Simulation summary

[HSE06] rhombohedral SrVF₆ in No. 166, under biaxial strain of +2% in the (112̄0) plane: total magnetic moment per atom = 0.12 Bohr magnetons per atom
[HSE06] orthorhombic Rb₂AuBi in No. 63: mean atomic volume = 40.4 A^3/atom
[PET-OMat-S (machine-learned potential)] tetragonal CsCo₂P₂ in No. 139, +1.6% [001] uniaxial strain: mean atomic volume = 20.4 A^3/atom
[WC] cubic PtCu in No. 221: DOS within ~0.2 eV of EF = 1.264 states/eV per atom, mean carrier speed at the Fermi energy = 2.958 10⁵ m/s
[r²SCAN] monoclinic AlInGaBSb₄ in No. 6 (remark: doubtful: the gap is so narrow that the bands may be crossed or inverted): calculated Eg = 0.03 eV
[PBEsol] rhombohedral CoZn₅ in No. 155: DOS within ~0.2 eV of EF = 0.432 states/eV per atom
[r²SCAN] M-type lutetium orthotantalate, -2.4% biaxial strain parallel to (001), zero out-of-plane strain (remark: without LO-TO splitting): highest optical phonon frequency at Γ = 855 cm^-1
[PBEsol] rhombohedral Gd₃YIr₆Ga₂ in No. 160: crystal density = 14.58 g/cm3, mean NN distance = 2.691 angstrom, a-axis lattice constant = 5.512 angstrom, lattice parameter c = 24.06 angstrom, average distance from Y to its 16 nearest neighbors = 3.151 angstrom, average distance from Gd to its 16 nearest neighbors = 3.152 angstrom